DFT results

Within a fit to the RPA's screening (on r2SCAN's bands), CaBi₂S₄ in R3̄m is found to have a screening wave vector of 1.22 Å⁻¹.
Na₂InAlSe₄ in I4̄2m was studied in a fit to the RPA's screening (on r2SCAN's bands), where its screening wave vector equals 1.17 Å⁻¹.